Nb2GaSb3 (niobium gallium antimonide) in P-4m2; r2SCAN meta-GGA; energy cost of the most favourable interchange of two atoms of different species: 0.67 eV